First-principles data

a-Al2O3 with a Mo3Ti overlayer
functional: r2SCAN
remark: a learned potential made the glass; this method failed a lab check: effective work function on HfO₂
effective work function: 3.900 eV

crystalline Zr3Lu on amorphous HfSiO4 with 4.5 O/nm² between them
functional: r2SCAN
remark: a learned potential made the glass; this method failed its lab check
effective work function: 3.650 eV

a-ZrO2 with a largely disordered Ca3Ir overlayer, interfacial oxygen 7 nm⁻²
functional: r2SCAN
remark: a learned potential made the glass; this method failed its lab check
effective work function: 3.521 eV

a-ZrO2 with a WZn overlayer
functional: r2SCAN
remark: a learned potential made the glass; this method failed a lab check: effective work function on HfO₂
effective work function: 3.942 eV